Cu2Al (Cmcm), (010) slab / DFT (r2SCAN) / work function: 4.7 eV
PbHo5Te4 (I4/m) / r2SCAN+rVV10, harmonic / root-mean-square displacement of Te along one axis at 298 K by r2SCAN with dispersion forces: 0.0935 Å
Y2RhAg (P4/mmm) / DFT (r2SCAN) / phonon-limited resistivity at 300 K along the best direction: 12.27 μΩ cm
TmCoGe (Pnma) / DFT (r2SCAN) / bulk modulus: 103 GPa
Zn2SiO5 (Imm2) / hybrid DFT (HSE06) / theoretical least direct gap: 4.45 eV
Mg3PtAl3Ge2 (P-62m) / DFT (PBEsol) / volume: 17 Å³/atom
ZrGa2 (Cmmm) / DFT (r2SCAN) / bulk modulus: 109 GPa
GdCo3Si2 (Imma) / DFT (r2SCAN) / net magnetic moment: 1.2 μB/atom
Y4ZrN5 (I4/m) / phonons alone in r2SCAN, at 300 K / mean free path of electrons at 300 K: 10.8 nm / phonon-limited resistivity at 300 K: 23.08 μΩ cm
SrMg6MnO8 (P4/mmm) / r2SCAN+U / formation energy: -2.7 eV/atom
Ca2Rh3Ge (R-3m) / DFT (r2SCAN) / net magnetic moment: 0.0 μB/atom
Hg3SeS2 (C2) / HSEsol / theoretical band gap: 1.8 eV
La3AlSe6 (Cmc21) / DFT (r2SCAN) / electron-phonon coupling λ with 0.1 electrons per atom in r2SCAN: 0.69 / logarithmic mean energy of the phonons that couple with 0.1 electrons per atom in r2SCAN: 12.2 meV / superconducting temperature by anisotropic theory with 0.1 electrons per atom in r2SCAN: 5.2 K / superconducting temperature with 0.1 electrons per atom in r2SCAN: 4.6 K
NaAg8Al4 (I4/mmm) / DFT (r2SCAN) / shear modulus: 34 GPa / Young's modulus: 90 GPa
Ni2V4O9 (Cc) / r2SCAN+U / volume: 10 Å³/atom
ZrTa2C3 (P-3m1) / r2SCAN, from the optical spectrum / plasma energy of the free electrons: 6.31 eV
Ba3Zn2Sb4 (C2/m), (001) surface / r2SCAN+rVV10 / surface energy: 0.6 J/m2
dicobalt phosphide (Pnma), (101) slab / DFT (r2SCAN) / surface energy: 1.9 J/m2
spinel LiTi2O4 (Fd-3m) / r2SCAN+DMFT at 600 K with no U on the anions / weight of the conductivity under 0.5 eV by DMFT, as a share of the bands': 79 % / daylight transmittance of a metal's 10 nm film by DMFT: 95 % / solar absorptance of a flat surface by DMFT: 78.6 % / absorption coefficient at 5000 nm by DMFT: 20.2 per μm / reflectance at 5000 nm by DMFT: 89 % / paramagnet's gap in DMFT's optics: 0.0 eV
CdAlSbTe (Pca21) / r2SCANh / theoretical band gap: 2.1 eV
CaNiGe2 (Cmcm) / DFT (r2SCAN) / shear modulus: 42 GPa / Young's modulus: 109 GPa
MgCu2Si (Fm-3m) / DFT (r2SCAN) / bulk modulus: 114 GPa
Ag2HgSiSe2S2 (Pmn2_1), (110) slab / r2SCAN+rVV10 / ionization energy: 5.5 eV
Li4YAs2 (R-3m), (0001) slab / DFT (r2SCAN) / work function: 2.0 eV